DFT results

wurtzite GaN with 33.3% Sc on the cation sublattice, the Sc atoms occupying only every other basal plane, unstrained Ga32Sc16N48 supercell by r2SCAN+rVV10 → ECN(Sc) 4.0, d_mean(Sc), bond length 2.058 angstrom, ECN(Ga) 4.0, d_mean(Ga), bond length 1.968 angstrom, ECN(N) 3.9, d_mean(N), bond length 1.993 angstrom
clean (110) surface of IrO2, etch step CH3F(g) → CH3 (on 1 O) + F (on 1 Ir) (CH3F breaking its C-F bond), simulation cell with a 1.20 nm² cross-section parallel to the surface by transition-state theory on rev-vdW-DF2//r2SCAN+rVV10 (remark: not checked against measurements; a lower path may exist; a structure isn't fully relaxed) → lg(r/s⁻¹) per free surface site at 250 °C, starting from the gas at a pressure of 1 Torr -1.6, lg(r/s⁻¹) per free surface site at 600 °C, starting from the gas at a pressure of 1 Torr 0.2, log10 of the kinetic constant in s⁻¹ for the adsorbed molecule passing over the barrier at 25 °C -7.6, log10 of the kinetic constant in s⁻¹ for the adsorbed molecule passing over the barrier at 250 °C 1.3, log10 of the kinetic constant in s⁻¹ for the adsorbed molecule passing over the barrier at 600 °C 6.1
bare (10-10)-oriented wurtzite ZnO surface, etch step PF3(g) → F (on 2 Zn) + PF2 (on 1 O and 1 Zn) (PF3 breaking its P-F bond), computational cell spanning 1.34 nm² in the surface plane by r2SCAN+rVV10 (remark: the saddle covers only a later part of the step) → fluorine–phosphorus separation in the transition state for the bond that breaks 2.41 angstrom
the gas-phase dissociative electron attachment e⁻ + Cu(acac)(CO) → Cu(acac)⁻ + CO, acac: acetylacetonato by r2SCAN-D4//ωB97X-D3(BJ) (remark: not checked against measurements) → thermodynamic threshold energy at 0 K 1.56 eV
HCOOH(ads) on Mo(321) by detailed balance with unit sticking on rev-vdW-DF2 (remark: this method missed its lab check on binding energies) → log10 of the rate constant for desorption in s⁻¹ at 200 °C -1.1, log10 of the rate constant for desorption in s⁻¹ at 300 °C 2.1, log10 of the rate constant for desorption in s⁻¹ at 400 °C 4.2
transformation of HF plus Si(NH2)3(NHSiH3) into NH3 plus SiF(NH2)2(NHSiH3) under aqueous conditions, non-ionized species at 1 mol·L⁻¹ in pure water, solvent not modeled explicitly by ωB97M-V/C-PCM//B3LYP-D4 (remark: checked against only a few measurements) → change in Gibbs energy on reaction at 25 °C -95.0 kJ mol⁻¹
rutile TiO2 (P4_2/mnm), Cu(Ti) center, charge -2, spin 1/2, about C2h symmetry, nucleus: O with 2 Ti at 1.82 to 1.91 Å and 1 Cu at 2.10 Å, 2.1 Å from the atom with the most spin, mean of 2 alike by hybrid DFT (HSE06) → ¹⁷O A-tensor eigenvalue of smallest magnitude -10.6 MHz, ¹⁷O HFC principal value A_ii (second largest in magnitude) -11.0 MHz, oxygen-17 hyperfine interaction tensor eigenvalue farthest from zero -29.8 MHz, core correction A_1c to the ¹⁷O Fermi-contact hyperfine coupling 4.89 MHz
alpha-quartz GeO2, P(O) center by r2SCAN with HSE06 band edges (remark: a further charge may be stable; this method missed its lab check) → most positive stable charge 5 e, minimum stable charge q_min -1 e
gaseous MoCp(allyl)(CO)⁻, doublet, anion of: (allyl)(carbonyl)(cyclopentadienyl)molybdenum by ωB97X-D3(BJ) → zero point energy (ZPE) 4.402 eV
diffusion of the Si self-interstitial along the (113) twin boundary in C54 TiSi2, a shortest, c longest by DFT (PBEsol) (remark: not checked against measurements; may depend on the cell's width) → segregation energy relative to the same defect in bulk TiSi2 (negative = favourable) -1.86 eV
amorphous InGaZnO4 with 6.9 OH groups/nm², N atom (bonded to 2 H and N, and to Ga of the surface; donating 2 H bonds to O) of intact adsorbed N2H4, areal coverage of 0.86 per square nanometer by HSE06 ΔSCF on r2SCAN+rVV10 geometries (remark: its lab check passed, but had no case like this; one small patch, and a learned potential made the glass; the surface is metastable, as it has a lower form) → N 1s core-level binding energy (CLBE, from the surface's pre-adsorption vacuum level, aligned to one measured peak) 405.22 eV
O vacancy in a stack of amorphous Al2O3 sandwiched between TiN(001) electrodes, interface #2, 2.0 Å from the electrode's outermost atomic layer, first shell of 2 Al and 1 Ti, 8.6×10¹³/cm² by LAK (remark: one site in one model) → Bader electron transfer from the defect to the electrode 0.38
wurtzite GaN with 16.7% Ca and 16.7% Hf on the cation sublattice, (0001) film, equibiaxial strain -2%, one SQS realization, cell contents Ga32Ca8Hf8N48 by r2SCAN+rVV10 → ECN(N) 3.6, d_mean(N), bond length 1.980 angstrom
first transition state in the aqueous oxidation of the Si-H bond of Si(SiH3)(CH3)(OH)-H (a cluster model of silicon with carbon) by H2O2, 3 further explicit waters, etchant at 1 mol/L, multistep oxidation; at this point: Si-O forms and 2 H transfers by ωB97M-V/SMD//B3LYP-D4 → Si-H Wiberg bond order (bond to the leaving group) 0.88, IAO partial charge of the central Si 1.07 e, intrinsic atomic orbital (IAO) charge of the departing hydrogen -0.21 e, Wiberg bond index of the forming Si–O bond 0.41
interstitial O at the Σ5(310)[001] STGB in CsCl-type RuAl, with 3.55 solute atoms per square nanometre by DFT (r2SCAN) → nearest-neighbour O–Al spacing (minimum) 1.77 angstrom, O solute Bader net charge -1.75 e, Δδ_n (normal expansion, relative to clean GB) 0.21 angstrom
zinc blende AlAs (F-43m), Mo(i) center by r2SCAN with HSE06 band edges (remark: a lower state may be missing) → most positive stable charge 2 e, minimum stable charge q_min 0.00 e
antimony-doped 4H-SiC (P6_3mc) containing 1.3×10²¹ cm⁻³ of substitutional Sb_C (2.78% of that sublattice), periodic supercell, dopant charge state q = 0, h site next to 4 Si, undoped r2SCAN cell parameters, site point group 3m, SOC not included by LAK on r2SCAN geometries (remark: not checked against measurements; another form is close in energy, and other methods may prefer it) → energy of the lowest split conduction-band-edge level in the doped crystal relative to the undoped edge -0.318 eV, spectral weight (split conduction band edge, lowest level) 68 %, ΔE_C on doping, 2nd-lowest sublevel of the split edge -0.041 eV, spectral weight of the first excited sublevel of the split conduction band minimum (CBM) 22 %
gaseous Si(NMe2)(OMe)3, name: (dimethylamino)trimethoxysilane by ωB97M-V//ωB97X-D3(BJ) → N 2p character of the vertically ionized orbital 68 %, H 1s character of the vertically ionized orbital 18 %, O 2p character of the vertically ionized orbital 6 %, root-mean-square radius of the orbital emptied on vertical ionisation 1.6 angstrom
a-InGaZnO (In:Ga:Zn = 2:2:1), O atom (bonded to 1 In and 2 Ga at 1.82 to 2.12 Å), no defects, quench #5 by r2SCAN with semicore states (remark: such values missed their lab check; a learned potential made the glass) → NQCC C_Q for ¹⁷O 4.46 MHz
m-ZrO2, Sb(Zr) center, lowest-energy configuration for each charge state by DFT (r2SCAN) (remark: not checked against measurements) → minimum principal component of the elastic dipole tensor, charge state -1, Fermi level at the valence band maximum (positive for expansion) 10.0 eV, elastic dipole tensor, middle principal component, q = -1, E_F at VBM, positive if the defect expands the lattice 10.9 eV, most positive principal value of the elastic dipole tensor for charge state -1, Fermi level pinned at the VBM (positive for an expansive defect) 15.4 eV
a-InGaZnO (In:Ga:Zn = 3:1:1), O atom (bonded to 4 Zn; 2.81 Å from the defect) at an O vacancy holding two H (charge 0; as two H on metals; the missing O was bonded to 1 In and 3 Zn; nearest metals Zn at 1.9 Å, Zn at 2.1 Å, In at 2.1 Å, Zn at 2.8 Å and Zn at 3.3 Å) by HSE06 on r2SCAN geometries (remark: such values missed their lab check; a learned potential made the glass) → NQCC C_Q for ¹⁷O 0.66 MHz
gas-phase reaction CrCp(CO)2(NO) → CrCp(CO)(NO) + CO by a collision-limit estimate on r2SCAN-D4//PBE0-D3(BJ) (remark: not checked against measurements; a ground state's spin is unsure) → log10 k_∞ (s⁻¹), upper bound, 200 °C -3.3, log10 k_∞ (s⁻¹), upper bound, 300 °C 0.6, log10 k_∞ (s⁻¹), upper bound, 400 °C 3.3
bare Cu(111), ordered monolayer of the carboxylic acid C12H22O2 (R-COOH → RCOO* + ½ H2, R = undec-10-enyl), 3.64 molecules per nm², 1 per cell by rev-vdW-DF2 (remark: not checked against measurements) → ΔE_rxn per molecule (vs uncoated surface + gas, negative if favourable) -1.42 eV, energy change per unit area on reaction of the gas with the uncoated surface (negative if energy is released) -5.2 eV/nm², substrate work function before coating 5.07 eV
alpha-Ga2O3, Co(i) center by r2SCAN with HSE06 band edges (remark: a lower state may be missing; a further charge may be stable) → minimum stable charge q_min 0.00 e